With r²SCAN+U, we obtain for BiVO4 in Pbcn an energy of formation of -2.0 eV/atom.